HfTiVN3 [P-3m1], substitutional zirconium impurity at the titanium site, 16.7% Zr-doped | DFT-PBEsol | DOS within ~0.4 eV of E_F: 0.513 states/eV per atom
Si5C3 [Cm], (010)-oriented surface, t_film = 8.0 Å | PET-MAD-S 1.6 (machine-learned potential) (remark: doubtful: the cells may differ in a second way, such as a distortion that only some of them made, so their differences needn't come from the stated change) | γ_surf: 1.26 J/m2